Simulation summary

Task: estimate the HSE06 hybrid DFT result for Pb4Te2BrCl3 (space group Cm) (remark: doubtful: it includes the strain energy of another functional's geometry).
Answer: mixing enthalpy with respect to R$\bar{3}$m Pb$_{2}$TeBr$_{2}$ and R$\bar{3}$m Pb$_{2}$TeCl$_{2}$ 0.130 meV per atom